Calculated properties

| Formula | Space group | Theory | Remark | ΔE_mix vs. P21 AsOF and P21 SbOF [meV/atom] |
|---|---|---|---|---|
| SbAs3O4F4 | P1 | WC | doubtful: it includes the strain energy of another functional's geometry | 13.05 |